[PBE] intermetallic Ti7Rh (C2/m, #12): enthalpy of formation = -0.21 eV atom⁻¹
[r2SCAN] BCsO6Si2 (Pm, #6): enthalpy of formation = -2.75 eV atom⁻¹
[PBE] CsRbSe (P4/nmm): enthalpy of formation = -1.07 eV atom⁻¹
[PBE] Cs2NaI (cesium sodium iodide) (R-3m, #166): enthalpy of formation = -0.71 eV atom⁻¹
[r2SCAN] intermetallic Pd2Tl (P6_3/mmc, #194): enthalpy of formation = -0.22 eV atom⁻¹
[r2SCAN] LiAgO2 (F222): enthalpy of formation = -0.85 eV atom⁻¹
[HSE06] intermetallic Li2AgBi (F-43m, #216): enthalpy of formation = -0.43 eV atom⁻¹
[HSEsol] I2SSn2 (C2/m, #12): enthalpy of formation = -0.50 eV atom⁻¹
[r2SCAN+rVV10] Hf2NS2 (P-3m1, #164): enthalpy of formation = -1.78 eV atom⁻¹
[r2SCAN] Li2MnS2 (lithium manganese sulfide) (Ibam, #72): enthalpy of formation = -1.29 eV atom⁻¹
[r2SCAN] Li3Ru2ZnP3 (lithium ruthenium zinc phosphide) (P4/nmm, #129), no spin: enthalpy of formation = -0.71 eV atom⁻¹
[r2SCAN+rVV10] ClF4Ru (C2/m, #12): enthalpy of formation = -1.65 eV atom⁻¹
[PBE] Ba2PaHfO6 (Fm-3m): enthalpy of formation = -3.23 eV atom⁻¹
[r2SCAN] BBr3Eu3N2 (R-3m, #166): enthalpy of formation = -1.78 eV atom⁻¹
[HSEsol] AgP3Rb2S9 (P1, #1): enthalpy of formation = -0.58 eV atom⁻¹
[r2SCAN] intermetallic Ti2MnAl (Fm-3m, #225): enthalpy of formation = -0.25 eV atom⁻¹
[r2SCAN+rVV10] Al(OH)2F·H2O (Cmc21): enthalpy of formation = -1.91 eV atom⁻¹
[r2SCAN] PrPt6B2 (P6/mmm): enthalpy of formation = -0.29 eV atom⁻¹
[r2SCAN+rVV10] Na2SrSnTe4 (sodium strontium tin telluride) (I-42m, #121): enthalpy of formation = -0.97 eV atom⁻¹
[PBEsol] perovskite NaSbO3 (Pnma): enthalpy of formation = -1.60 eV atom⁻¹
[PBE] ClI2Re3S3 (P-1, #2): enthalpy of formation = -0.49 eV atom⁻¹
[r2SCAN] Cs2SnI2Cl2 (I4/mmm): enthalpy of formation = -1.57 eV atom⁻¹
[r2SCAN] Na2CoI4 (I-42m): enthalpy of formation = -0.92 eV atom⁻¹
[r2SCAN] intermetallic ScCuAl2 (Cmcm, #63): enthalpy of formation = -0.48 eV atom⁻¹